Computed values

We ran r²SCAN on Sn₂Ta in Fddd and found that its elongation of the Wulff shape is 1.05, its flatness of the equilibrium crystal shape is 1.066, its area fraction of the dominant facet family in the Wulff shape is 32 %, its weighted surface energy of the Wulff shape is 1.19 J m⁻², its energy of formation of a 5 nm nanocrystal is 0.223 eV/atom and its sphericity Ψ of the equilibrium particle shape is 0.93.
When AlIn₂N₃ in Cmc2₁ is calculated with HSE06, the calculated smallest direct gap is 2.07 eV and the calculated band gap with SOC is 2.07 eV.